First-principles data

Formula; Symmetry; Method; Lowest optical-branch frequency at the BZ center (negative for an imaginary mode) [1/cm]
In3As2; #166; HSE06; 53.17
Pb2TiS3Se3; #156; rVV10; -28.23